transition-state theory on r2SCAN+rVV10 (no better than guessing on published processes) run on disordered RuO2 layer on Ru(0001), with 3.8 OH per nm² (a model of ruthenium's native oxide) versus amorphous HfO2 with 6.7 OH per nm², initial uptake of tetrakis(dimethylamido)hafnium after the inhibitor (dimethylamino)trimethylsilane (100 Pa; a layer with a one-molecule gap in each cell wherever it stays), precursor gas at 10 Pa (remark: this method missed its lab check on sticking probabilities; first steps on ideal surfaces, not a film's selectivity; one patch of a glass that a learned potential made; this approach missed its lab check on selectivity; uptake on HfO2 is rough; uptake on oxidised Ru is rough) finished: log10 of the uptake rate on oxidised Ru over that on HfO2 (150 °C) = -5.4, log10 of the uptake rate on oxidised Ru over that on HfO2 (250 °C) = -5.7